DFT results

crystal; symmetry; system; method; remark; result
AuCu₄Zr; P6/mmm, no. 191; -; r²SCAN; -; lowest zone-centre optic mode frequency (negative when imaginary) 63.18 1/cm
AcLuO₃; Cm, no. 8; -; r²SCAN; doubtful: the cell's symmetry or starting geometry may have kept it from a lower structure; atomic volume 15.6 A^3/atom
ZrHf2W; P4/mmm; on the lattice of ZrTi2W; MS-PBEl; -; "density of electronic states g(E) within roughly 0.2 eV on either side of the Fermi level 1.272 states/eV per atom; mean Fermi velocity ⟨v_F⟩ 4.463 10⁵ m/s"
MoPdZr₂; P4/mmm, no. 123; -; BEEF-vdW; -; "direction-averaged resistivity scaling figure of merit (ρ_0λ) 13.89 10⁻¹⁶ Ω m²; basal-plane ρλ 13.07 10⁻¹⁶ Ω m²; ρ_0 × λ (∥ c) 15.88 10⁻¹⁶ Ω m²; ν_VRH 0.344; longitudinal wave velocity of the polycrystalline aggregate 4.917 km/s; isotropic aggregate V_S 2.397 km/s"
ordered YAgTe₀.₅Se₁.₅; Cm, no. 8; -; r²SCAN; -; "hole effective mass (harmonic mean over directions) 0.459 m_0; maximum zone-centre vibrational frequency of the computational cell 188.2 1/cm; formation energy referenced to the P-421m phases of YAgSe₂ and YAgTe₂ 8.561 meV/atom"
cadmium diarsenide; P-3m1, no. 164; -; PBEsol; -; density of electronic states g(E) within roughly 0.4 eV on either side of the Fermi level 0.367 states/eV per atom
C₂N₂NiSSe; Cm, no. 8; +1.5% uniaxial strain along [010]; rVV10; -; "highest spin moment of any atom 1.305 μB; strain energy per atom 0.407 meV/atom; longitudinal stress in uniaxial tension (+) or compression (−) 0.511 GPa"
B₂TiW; Amm2, no. 38; -; r2SCAN+rVV10; -; theoretical electronic band gap 0.00 eV
BGaTi; P-6m2, no. 187; -0.5% biaxial strain in the (0001) plane; MACE-MPA-0 (machine-learned potential); -; atomic volume 12.2 A^3/atom
Pd3Sn4; C2/m; -; r²SCAN; -; density of electronic states g(E) within roughly 0.4 eV on either side of the Fermi level 0.355 states/eV per atom
Al₄P₃ScSe₃; Pmm2, no. 25; -; r²SCAN; doubtful; "direction-averaged optical dielectric constant 6.556; directionally averaged long-wavelength refractive index 2.561"
Ba2Lu2O5; P4/mmm; +3% biaxial strain in the (001) plane; r²SCAN; -; "strain energy per atom 22.82 meV/atom; average in-plane stress (σ_xx + σ_yy)/2 (tensile > 0) 6.910 GPa"
Pb₂STe₄Zn₃; R3m, no. 160; -; r²SCAN; -; atomic volume 32.6 A^3/atom
CsS₂V; C2/c, no. 15; -3% uniaxial strain along [010]; PBEsol; -; "density of electronic states g(E) within roughly 0.2 eV on either side of the Fermi level 0.581 states/eV per atom; spin polarization around the Fermi energy -48.59 %; highest spin moment of any atom 0.334 μB; strain energy per atom 1.618 meV/atom; longitudinal stress in uniaxial tension (+) or compression (−) -0.600 GPa"
PdO2F; C2221; -; PBEsol; without LO-TO splitting; highest Γ-point phonon frequency 1061 1/cm
MgCuIn; I4mm; -; PBEsol; -; atomic volume 17.8 A^3/atom
BeHgS₂; Cm, no. 8; +1.5% biaxial strain in the (001) plane, other dimensions held; PBEsol; doubtful; static dielectric constant 14.5
AsBaN₄P; Cc, no. 9; -; PET-MAD-S 1.6 (machine-learned potential); -; lowest zone-centre optic mode frequency (negative when imaginary) 89.06 1/cm
V2NbRu; P4/mmm; -; HSE06; -; atomic volume 14.1 A^3/atom
YCuSnSe2S; Cc; -; r2SCAN+rVV10; -; atomic volume 23.3 A^3/atom
CuIn₄; Pm-3m, no. 221; -; PBEsol; -; E_f 0.15 eV atom⁻¹
Ga4AlAs2Bi3; Imm2; on the lattice of Ga4AlAs2Sb3; r²SCAN; -; density of electronic states g(E) within roughly 0.2 eV on either side of the Fermi level 0.013 states/eV per atom
Cs₂InS₄Sc; P-3m1, no. 164; on the lattice of Rb2InScS4; PBEsol; -; static dielectric constant 13.0
Ca6S5Te; C2/m; -; PBEsol; -; static dielectric constant 12.7